## clean TaC(100) surface with an adsorbed Mg_3 cluster, lowest form found, unreacted with the surface
r2SCAN+rVV10 results
remark: this method missed its lab check
binding energy per atom against isolated adatoms (positive if bound): 0.51 eV
energy to detach one atom as an isolated adatom: 0.80 eV
energy per atom relative to the bulk metal: 0.03 eV
binding energy per atom against free atoms (positive if bound): 1.79 eV

## bismuth cluster (n = 2) on a monolayer MoSe$_2$ support, lowest form found, unreacted with the surface
HSE06+D3(BJ)//r2SCAN+rVV10 results
remark: the same calculation in r2SCAN+rVV10 missed its lab check
binding energy per atom against isolated adatoms (positive if bound): 1.02 eV
energy to detach one atom as an isolated adatom: 2.04 eV
binding energy per atom against free atoms (positive if bound): 1.61 eV

## adsorbed Pd5 cluster on the basal plane of monolayer 1T-PtSe$_2$, lowest form found, unreacted with the surface
PBEsol results
remark: the same calculation in r2SCAN+rVV10 missed its lab check; rests on an intact structure that is metastable against reacting with the surface
binding energy per atom against isolated adatoms (positive if bound): 0.34 eV
energy to detach one atom as an isolated adatom: 0.48 eV
energy per atom relative to the bulk metal: 1.26 eV
binding energy per atom against free atoms (positive if bound): 3.18 eV
energy to split into adsorbed clusters of 3 and 2 atoms: 0.79 eV

## magnesium cluster (n = 5) on a monolayer MoTe$_2$ support, lowest form found, unreacted with the surface
rev-vdW-DF2 results
remark: the same calculation in r2SCAN+rVV10 missed its lab check
binding energy per atom against isolated adatoms (positive if bound): 0.32 eV
energy to detach one atom as an isolated adatom: 0.52 eV
energy per atom relative to the bulk metal: 0.76 eV
binding energy per atom against free atoms (positive if bound): 0.61 eV
energy to split into adsorbed clusters of 3 and 2 atoms: 0.60 eV

## 2-atom rhenium cluster supported on clean CoSi$_2$(111) with Si-Co-Si trilayer termination, lowest form found, unreacted with the surface
RPBE results
remark: the same calculation in r2SCAN+rVV10 missed its lab check; rests on an intact structure that is metastable against reacting with the surface
binding energy per atom against isolated adatoms (positive if bound): -1.54 eV
energy to detach one atom as an isolated adatom: -3.09 eV
energy per atom relative to the bulk metal: 2.19 eV
binding energy per atom against free atoms (positive if bound): 4.86 eV

## clean RuO$_2$(110) surface with an adsorbed Ni_2 cluster, lowest form found, unreacted with the surface
PBEsol results
remark: the same calculation in r2SCAN+rVV10 missed its lab check; includes a change of the slab's own moment; rests on an intact structure that is metastable against reacting with the surface; the slab's magnetism may be an artefact
binding energy per atom against isolated adatoms (positive if bound): 0.34 eV
energy to detach one atom as an isolated adatom: 0.68 eV

## Al_6 on hydroxylated monoclinic HfO$_2$($\bar{1}$11), terminal OH density 2.3 nm⁻², bridging OH density 2.3 nm⁻², lowest form found, unreacted with the surface
rev-vdW-DF2 results
remark: the same calculation in r2SCAN+rVV10 missed its lab check; rests on an intact structure that is metastable against reacting with the surface
binding energy per atom against isolated adatoms (positive if bound): 0.40 eV
energy to detach one atom as an isolated adatom: 0.67 eV
energy per atom relative to the bulk metal: 0.81 eV
binding energy per atom against free atoms (positive if bound): 2.54 eV
energy to split into adsorbed clusters of 4 and 2 atoms: 1.23 eV
energy to split into adsorbed clusters of 3 and 3 atoms: 1.40 eV

## a 5-atom Ru cluster on TiN(111), with a full layer of NH in the places of the next N, lowest form found, unreacted with the surface
r2SCAN+rVV10 results
remark: this method missed its lab check; the intact adatom is only metastable; a much lower form may have been missed; rests on an intact structure that is metastable against reacting with the surface; an idealized termination
binding energy per atom against isolated adatoms (positive if bound): 0.78 eV
energy to detach one atom as an isolated adatom: 1.43 eV

## 3-atom W cluster adsorbed on Si(111) whose top Si atoms each carry one CH$_3$, lowest form found, unreacted with the surface
r2SCAN+rVV10 results
remark: this method missed its lab check; may include a change of the surface itself; the intact adatom is only metastable; rests on an intact structure that is metastable against reacting with the surface; the flat form isn't level
binding energy per atom against isolated adatoms (positive if bound): 2.70 eV
energy to detach one atom as an isolated adatom: 4.29 eV

## a 6-atom Zn cluster on bare MgO(100), lowest form found, unreacted with the surface
r2SCAN+rVV10 results
remark: this method missed its lab check; a larger cell may hold a lower, longer shape; the flat form isn't level
binding energy per atom against isolated adatoms (positive if bound): 0.35 eV
energy to detach one atom as an isolated adatom: 0.50 eV
energy per atom relative to the bulk metal: 1.04 eV
binding energy per atom against free atoms (positive if bound): 0.65 eV
energy to split into adsorbed clusters of 4 and 2 atoms: 0.74 eV
energy to split into adsorbed clusters of 3 and 3 atoms: 0.97 eV

## Pt_4/θ-TaN(0001) with 1 ML NH occupying the next N sites, lowest form found, unreacted with the surface
RPBE results
remark: the same calculation in r2SCAN+rVV10 missed its lab check; another search's cluster is lower in this method; a larger cell may hold a lower, longer shape; rests on an intact structure that is metastable against reacting with the surface; an idealized termination
binding energy per atom against isolated adatoms (positive if bound): 1.47 eV
energy to detach one atom as an isolated adatom: 1.39 eV
energy per atom relative to the bulk metal: 2.19 eV
binding energy per atom against free atoms (positive if bound): 2.64 eV
energy to split into adsorbed clusters of 2 and 2 atoms: 1.68 eV

## supported Co_6 cluster on bare m-WO$_3$(001), lowest form found, unreacted with the surface
r2SCAN+rVV10 results
remark: this method missed its lab check; may include a change of the surface itself; an atom lies within the surface; includes the cost of raising sunken adatoms to the surface
binding energy per atom against isolated adatoms (positive if bound): -0.65 eV
energy to detach one atom as an isolated adatom: -0.87 eV

## a 6-atom Ta cluster on β-Si3N4(10-10) with 4.5 NH2 and 4.5 NH per nm², lowest form found, unreacted with the surface
rev-vdW-DF2 results
remark: the same calculation in r2SCAN+rVV10 missed its lab check; rests on an intact structure that is metastable against reacting with the surface
binding energy per atom against isolated adatoms (positive if bound): 3.78 eV
energy per atom relative to the bulk metal: 2.66 eV
binding energy per atom against free atoms (positive if bound): 5.60 eV
energy to split into adsorbed clusters of 4 and 2 atoms: 5.93 eV
energy to split into adsorbed clusters of 3 and 3 atoms: 5.57 eV

## niobium cluster (n = 2) on a monolayer WS$_2$ support, lowest form found, unreacted with the surface
r2SCAN+rVV10 results
remark: this method missed its lab check; the intact adatom is only metastable
binding energy per atom against isolated adatoms (positive if bound): 1.03 eV
energy to detach one atom as an isolated adatom: 2.07 eV

## clean AlN(10$\bar{1}$0) surface with an adsorbed Fe_5 cluster, lowest form found, unreacted with the surface
PBEsol results
remark: the same calculation in r2SCAN+rVV10 missed its lab check
binding energy per atom against isolated adatoms (positive if bound): 1.21 eV
energy to detach one atom as an isolated adatom: 1.81 eV
energy per atom relative to the bulk metal: 1.49 eV
binding energy per atom against free atoms (positive if bound): 4.16 eV
energy to split into adsorbed clusters of 3 and 2 atoms: 1.96 eV

## a 2-atom Co cluster on bare Si0.5Ge0.5(100), with buckled dimers (p(2×2)), lowest form found, including any reaction with the surface
rev-vdW-DF2 results
remark: the same calculation in r2SCAN+rVV10 missed its lab check; an atom lies within the surface; it reacts with the surface, and a lower structure may well be missing
binding energy per atom against isolated adatoms (positive if bound): 0.46 eV
energy per atom relative to the bulk metal: 0.15 eV
binding energy per atom against free atoms (positive if bound): 5.02 eV

## Re cluster with 2 atoms on Al(111), lowest form found, unreacted with the surface
PBEsol results
remark: the same calculation in r2SCAN+rVV10 missed its lab check; rests on an intact structure that is metastable against reacting with the surface
binding energy per atom against isolated adatoms (positive if bound): 0.90 eV
energy to detach one atom as an isolated adatom: 1.80 eV
energy per atom relative to the bulk metal: 2.80 eV
binding energy per atom against free atoms (positive if bound): 5.99 eV

## clean IrO$_2$(110) surface with an adsorbed Mo_4 cluster, lowest form found, unreacted with the surface
RPBE results
remark: the same calculation in r2SCAN+rVV10 missed its lab check; may include a change of the surface itself; rests on an intact structure that is metastable against reacting with the surface; the thin slab distorts
binding energy per atom against isolated adatoms (positive if bound): 0.52 eV
energy to detach one atom as an isolated adatom: 0.81 eV
energy per atom relative to the bulk metal: 0.81 eV
binding energy per atom against free atoms (positive if bound): 4.84 eV
energy to split into adsorbed clusters of 2 and 2 atoms: 0.20 eV

## a 3-atom Pd cluster on a free monolayer of MoS2, with one top S in 16 missing, lowest form found, unreacted with the surface
r2SCAN+rVV10 results
remark: this method missed its lab check; each separated part has a vacancy of its own; the flat form isn't level
binding energy per atom against isolated adatoms (positive if bound): -1.15 eV
energy to detach one atom as an isolated adatom: -1.60 eV

## Mn cluster with 4 atoms on Ir(111), lowest form found, unreacted with the surface
r2SCAN+rVV10 results
remark: this method missed its lab check
binding energy per atom against isolated adatoms (positive if bound): 0.01 eV
energy to detach one atom as an isolated adatom: -0.06 eV
binding energy per atom against free atoms (positive if bound): 3.96 eV
energy to split into adsorbed clusters of 2 and 2 atoms: 0.16 eV

## Re_4 on monolayer h-BN, lowest form found, unreacted with the surface
r2SCAN+rVV10 results
remark: this method missed its lab check; the flat form isn't level
binding energy per atom against isolated adatoms (positive if bound): 3.15 eV
energy to detach one atom as an isolated adatom: 5.08 eV
energy per atom relative to the bulk metal: 4.59 eV
binding energy per atom against free atoms (positive if bound): 3.37 eV
energy to split into adsorbed clusters of 2 and 2 atoms: 5.25 eV

## a 2-atom Sb cluster on Rh(111), lowest form found, unreacted with the surface
r2SCAN+rVV10 results
remark: this method missed its lab check; the slab's magnetism may be an artefact
binding energy per atom against isolated adatoms (positive if bound): 0.00 eV
energy to detach one atom as an isolated adatom: -0.01 eV
binding energy per atom against free atoms (positive if bound): 4.77 eV

## a 4-atom Fe cluster on Ti(0001), lowest form found, unreacted with the surface
PBEsol results
remark: the same calculation in r2SCAN+rVV10 missed its lab check; includes a change of the slab's own moment; the program warned about an electronic state; the slab's magnetism may be an artefact; its magnetic state differs between methods
binding energy per atom against isolated adatoms (positive if bound): 0.04 eV
energy per atom relative to the bulk metal: 0.35 eV
binding energy per atom against free atoms (positive if bound): 5.30 eV
energy to split into adsorbed clusters of 2 and 2 atoms: 0.35 eV

## adsorbed Pd2 cluster on the basal plane of monolayer 1T-HfS$_2$, lowest form found, unreacted with the surface
rev-vdW-DF2 results
remark: the same calculation in r2SCAN+rVV10 missed its lab check; rests on an intact structure that is metastable against reacting with the surface
binding energy per atom against isolated adatoms (positive if bound): -0.29 eV
energy to detach one atom as an isolated adatom: -0.58 eV
energy per atom relative to the bulk metal: 0.91 eV
binding energy per atom against free atoms (positive if bound): 3.11 eV

## Fe_4 on a bare (110)-oriented rutile TiO$_2$ substrate, lowest form found, unreacted with the surface
rev-vdW-DF2 results
remark: the same calculation in r2SCAN+rVV10 missed its lab check; depends on the slab's thickness
binding energy per atom against isolated adatoms (positive if bound): 0.48 eV
energy to detach one atom as an isolated adatom: 0.94 eV
energy per atom relative to the bulk metal: 1.66 eV
binding energy per atom against free atoms (positive if bound): 3.37 eV
energy to split into adsorbed clusters of 2 and 2 atoms: 1.63 eV